Computed values

crystal & space group & case & method & remark & result \\
\hline
monoclinic TaGaSrO₅ & C2/c & -0.75% uniaxial strain along [010] & DFT-HSE06 & - & average volume per atom 13.7 Å³ per atom \\
YAuPd4 & F-43m & - & HISS & doubtful & density of states within about 0.2 eV of the Fermi energy 0.426 states/eV per atom \\
hexagonal AgHF₂ & P6₃/mmc & +1.6% biaxial strain in the (0001) plane & MS1 & - & conduction-band effective mass 0.58 m₀ \\
hexagonal SnTa₄C₂Te & P6̄m2 & - & mBEEF & - & density of states within about 0.2 eV of the Fermi energy 0.454 states/eV per atom \\